Calculated properties

Task: estimate the DFT (r2SCAN) result for Hf5Zr2N2 (C2/m).
Answer: density of states at the Fermi level with spin-orbit coupling 0.86 per eV per atom and atomization energy per atom with SOC 6.49 eV atom⁻¹

Q: What does DFT (r2SCAN) give for YCu2Sb2 (No. 63)?
A: The density of states at the Fermi level with spin-orbit coupling is 0.22 per eV per atom.

Q: What does DFT (r2SCAN) give for CaTa2Ru3 (P4/mmm)?
A: The density of states at the Fermi level with spin-orbit coupling is 0.27 per eV per atom and the atomization energy per atom with SOC is 6.25 eV atom⁻¹.

Task: estimate the DFT (r2SCAN) result for Pa3B2C4 (Immm).
Answer: density of states at the Fermi level with spin-orbit coupling 0.42 per eV per atom

Task: estimate the DFT (r2SCAN) result for Zr3Ir2Zn (No. 51).
Answer: density of states at the Fermi level with spin-orbit coupling 0.39 per eV per atom and atomization energy per atom with SOC 5.89 eV atom⁻¹

Task: estimate the r2SCAN+rVV10 result for Dy6CoTe2 (No. 189) (remark: 4f levels left out).
Answer: density of states at the Fermi level with spin-orbit coupling 0.75 per eV per atom

Task: estimate the DFT (r2SCAN) result for La5Pd5Pt2 (No. 12).
Answer: density of states at the Fermi level with spin-orbit coupling 0.63 per eV per atom

Task: estimate the DFT (r2SCAN) result for CePt2In2 (No. 11).
Answer: density of states at the Fermi level with spin-orbit coupling 0.74 per eV per atom

Task: estimate the DFT (r2SCAN) result for BaAgAu2 (No. 166).
Answer: density of states at the Fermi level with spin-orbit coupling 0.23 per eV per atom

Task: estimate the r2SCAN+rVV10 result for Y8Ge3Te4Se (No. 166).
Answer: density of states at the Fermi level with spin-orbit coupling 0.26 per eV per atom

Q: What does r2SCAN+rVV10 give for SrSbAs (Cm)?
A: The density of states at the Fermi level with spin-orbit coupling is 0.16 per eV per atom.

Q: What does DFT (r2SCAN) give for Ni7AlSb2P2 (No. 139)?
A: The density of states at the Fermi level with spin-orbit coupling is 0.27 per eV per atom.

Q: What does r2SCAN+rVV10 give for Te (R-3m)?
A: The density of states at the Fermi level with spin-orbit coupling is 0.54 per eV per atom.

Task: estimate the DFT (r2SCAN) result for WMoRhIr (Pmmm).
Answer: density of states at the Fermi level with spin-orbit coupling 0.44 per eV per atom

Q: What does DFT (r2SCAN) give for Mg6Au2Al (No. 71)?
A: The density of states at the Fermi level with spin-orbit coupling is 0.29 per eV per atom.

Task: estimate the DFT (r2SCAN) result for YAl2Sn (No. 123).
Answer: density of states at the Fermi level with spin-orbit coupling 0.48 per eV per atom

Q: What does DFT (r2SCAN) give for MnAu2 (No. 139)?
A: The density of states at the Fermi level with spin-orbit coupling is 0.32 per eV per atom.

Task: estimate the r2SCAN+rVV10 result for Co3AuSb12 (No. 148).
Answer: density of states at the Fermi level with spin-orbit coupling 0.44 per eV per atom

Q: What does DFT (r2SCAN) give for ordered Ta3W1.5Mo0.5 (No. 11)?
A: The density of states at the Fermi level with spin-orbit coupling is 0.91 per eV per atom.

Q: What does DFT (r2SCAN) give for ErRe2 (No. 194)?
A: The density of states at the Fermi level with spin-orbit coupling is 0.70 per eV per atom.

Task: estimate the DFT (r2SCAN) result for Li3CeU2S6 (No. 12).
Answer: density of states at the Fermi level with spin-orbit coupling 0.17 per eV per atom

Q: What does r2SCAN+rVV10 give for InGe6Te8 (No. 148)?
A: The density of states at the Fermi level with spin-orbit coupling is 0.53 per eV per atom.

Q: What does DFT (r2SCAN) give for Y2Pt2Ag (P4/mbm)?
A: The density of states at the Fermi level with spin-orbit coupling is 0.55 per eV per atom.

Task: estimate the r2SCAN+rVV10 result for K4Tl3Br8 (No. 12).
Answer: density of states at the Fermi level with spin-orbit coupling 0.50 per eV per atom

Q: What does DFT (r2SCAN) give for Mg2TiIr5B2 (No. 127)?
A: The density of states at the Fermi level with spin-orbit coupling is 0.19 per eV per atom and the atomization energy per atom with SOC is 5.88 eV atom⁻¹.

Task: estimate the DFT (r2SCAN) result for Ir2Cu3 (No. 166).
Answer: density of states at the Fermi level with spin-orbit coupling 0.59 per eV per atom and atomization energy per atom with SOC 4.83 eV atom⁻¹

Task: estimate the DFT (r2SCAN) result for Y2Ir3Zn (No. 166).
Answer: density of states at the Fermi level with spin-orbit coupling 0.79 per eV per atom and atomization energy per atom with SOC 5.58 eV atom⁻¹

Task: estimate the DFT (r2SCAN) result for Pr5Sn3 (No. 140) (remark: 4f levels left out).
Answer: density of states at the Fermi level with spin-orbit coupling 0.74 per eV per atom

Task: estimate the DFT (r2SCAN) result for Pd7AgSb2 (No. 139).
Answer: density of states at the Fermi level with spin-orbit coupling 0.34 per eV per atom

Q: What does DFT (r2SCAN) give for Ir5AuZn6 (No. 71)?
A: The density of states at the Fermi level with spin-orbit coupling is 0.42 per eV per atom.

Q: What does DFT (r2SCAN) give for CrPd12Sn3 (No. 123)?
A: The density of states at the Fermi level with spin-orbit coupling is 0.55 per eV per atom.

Q: What does DFT (r2SCAN) give for ordered Hf0.25Zr0.75 (No. 44)?
A: The density of states at the Fermi level with spin-orbit coupling is 0.74 per eV per atom and the atomization energy per atom with SOC is 5.68 eV atom⁻¹.